compound & case & method & remark & result \\
\hline
W at the Σ5 (310)[001] symmetric tilt grain boundary in fcc Rh & one solute atom per 0.91 nm² & RPBE & the same calculation in r2SCAN missed its lab check & ΔE$_{seg}$ for the most stable segregation site, bulk Rh substitutional reference (negative = attractive) -0.20 eV \\
Mn at the Rh/TaN coincidence phase boundary, (111) plane of Rh against the Ta-terminated (0001) plane of WC-type TaN & interfacial solute density of one atom per 1.00 nm², 16:13 surface cells in coincidence at 13.9°, TaN side strained by 1.5% and 1.5% & r2SCAN & not checked against measurements; an idealized interface, with no sites tried inside the TaN & ΔE$_{seg}$ for the most stable segregation site, bulk Rh substitutional reference (negative = attractive) -0.03 eV \\
Cl at the Rh(111)/TiN(111) coincidence interface with Ti-terminated TiN & solute on an Rh site, 1.0 Å from the interface, 1.00 nm²/solute, 16:13 matched surface cells, rotated 13.9°, TiN strained by -0.4%/-0.4% & r2SCAN & not checked against measurements; an idealized interface, with no sites tried inside the TiN & E$_{seg}$ relative to a substitutional site in bulk Rh (negative if bound) -0.61 eV \\
Si at the coincidence interface of Rh(111) with Si-terminated 3C-SiC(111) & one solute atom per 0.75 nm², matched at 4:3 surface cells, rotated by 30°, SiC strained by 0.7% and 0.7% & r2SCAN & not checked against measurements; an idealized interface, with no sites tried inside the SiC & ΔE$_{seg}$ for the most stable segregation site, bulk Rh substitutional reference (negative = attractive) -0.12 eV \\
W at the Rh(111)/β-Si$_3$N$_4$(0001) coincidence interface & interfacial solute density of one atom per 1.56 nm², 25:3 surface cells in coincidence at 30°, Si$_3$N$_4$ side strained by 2% and 2% & PBEsol & not checked against measurements; an idealized interface, with no sites tried inside the Si3N4 & ΔE$_{seg}$ for the most stable segregation site, bulk Rh substitutional reference (negative = attractive) -0.19 eV \\
Si at the coincidence interface of Rh(111) with O-terminated α-quartz SiO2(0001) & most stable interstitial site, one solute atom per 0.81 nm², matched at 13:4 surface cells, rotated by 13.9°, SiO2 strained by -1.5% and -1.5% & r2SCAN & not checked against measurements; an idealized interface, with no sites tried inside the SiO2; an atom of the other material was displaced & E$_{seg}$ relative to a substitutional site in bulk Rh (negative if bound) -1.92 eV \\